Computed values

We ran r²SCAN+rVV10 on a freestanding sheet of PdS₂Se₄V₂ (space group C2/m) (layer count 1) and found that its average distance from each atom to its closest neighbor is 2.404 Å, its vertical distance between the top and bottom atoms is 3.393 Å, its unit cell dimension a is 3.168 Å and its b lattice parameter is 18.38 Å.
We ran r2SCAN meta-GGA on a (110) slab of AuLa₂Rh₂ (space group Cmmm) (11.4 Å slab) and found that its average distance from each atom to its closest neighbor is 2.749 Å, its film thickness (nucleus to nucleus) is 10.09 Å and its minimum interatomic distance is 2.670 Å.
When a (112̄0) slab of Al₂In₂N₃P (space group P3m1) (6.8 Å slab) is calculated with r2SCAN meta-GGA, the average distance from each atom to its closest neighbor is 1.986 Å, the film thickness (nucleus to nucleus) is 6.942 Å and the minimum interatomic distance is 1.770 Å.
When a (010) slab of AgAs₃Sn₂ (space group Cc) (6.4 Å slab) is calculated with GGA-PBEsol, the average distance from each atom to its closest neighbor is 2.558 Å, the film thickness (nucleus to nucleus) is 4.721 Å and the minimum interatomic distance is 2.534 Å.
When the (110) surface of Cr2FeAl (space group F-43m) (6.0 Å film) is calculated with GGA-PBEsol (remark: doubtful), the average distance from each atom to its closest neighbor is 2.388 Å, the film thickness (nucleus to nucleus) is 4.705 Å and the minimum interatomic distance is 2.321 Å.
When the (110) surface of Mg2AuSn (space group P4/mmm) (11.5 Å film) is calculated with r2SCAN meta-GGA, the average distance from each atom to its closest neighbor is 2.883 Å, the film thickness (nucleus to nucleus) is 9.293 Å and the minimum interatomic distance is 2.742 Å.
We ran HSE06 hybrid DFT on a (112̄0) slab of BeCdTe₃Zn (space group P3m1) (6.4 Å slab) and found that its average distance from each atom to its closest neighbor is 2.542 Å, its film thickness (nucleus to nucleus) is 5.084 Å and its minimum interatomic distance is 2.371 Å.
We ran r2SCAN meta-GGA on the (10-10) surface of Ta2IrAl3 (space group P63/mmc) (8.9 Å film) and found that its average distance from each atom to its closest neighbor is 2.595 Å, its film thickness (nucleus to nucleus) is 7.651 Å and its minimum interatomic distance is 2.435 Å.
When a freestanding sheet of PtS₂ (space group Pbca) (layer count 1) is calculated with r²SCAN+rVV10, the average distance from each atom to its closest neighbor is 2.183 Å, the vertical distance between the top and bottom atoms is 1.297 Å, the unit cell dimension a is 5.406 Å and the b lattice parameter is 5.504 Å.
When a (001) slab of As₂CuMg₂O₈ (space group P1̄) (12.4 Å slab) is calculated with HSE06 hybrid DFT, the average distance from each atom to its closest neighbor is 1.741 Å, the film thickness (nucleus to nucleus) is 10.89 Å and the minimum interatomic distance is 1.654 Å.
When a (101̄0) slab of MgZn2-type Ag₂K (5.0 Å slab) is calculated with r2SCAN meta-GGA, the average distance from each atom to its closest neighbor is 3.022 Å, the film thickness (nucleus to nucleus) is 4.182 Å and the minimum interatomic distance is 2.729 Å.
When a (010) slab of CdHg₄S₂Se₃ (space group Imm2) (8.5 Å slab) is calculated with r2SCAN meta-GGA, the average distance from each atom to its closest neighbor is 2.549 Å, the film thickness (nucleus to nucleus) is 7.127 Å and the minimum interatomic distance is 2.474 Å.
When the (11-20) surface of InSn3 (space group P-6m2) (6.6 Å film) is calculated with GGA-PBEsol, the average distance from each atom to its closest neighbor is 3.074 Å, the film thickness (nucleus to nucleus) is 4.783 Å and the minimum interatomic distance is 3.045 Å.
We ran r2SCAN meta-GGA on the (100) surface of V4Ru4Ir5 (space group I4/m) (9.7 Å film) and found that its average distance from each atom to its closest neighbor is 2.484 Å, its film thickness (nucleus to nucleus) is 8.968 Å and its minimum interatomic distance is 2.423 Å.
We ran GGA-PBEsol on a film with its surfaces parallel to the (101̄0) planes of MoPd₅ (~8 Å slab cut parallel to {11-20} of the hexagonal parent structure, with Ag occupying the outermost Pd sites) and found that its average distance from each atom to its closest neighbor is 2.661 Å, its vertical distance between the top and bottom atoms is 7.156 Å and its minimum distance d_min from a substitution site to any atom in the rest of the slab is 2.672 Å.
We ran HSE06+D3 on GaAl2Se3 (space group C2/m) and found that its average distance from each atom to its closest neighbor is 2.431 Å and its mean interatomic distance between gallium and its 4 nearest neighbouring atoms is 2.476 Å.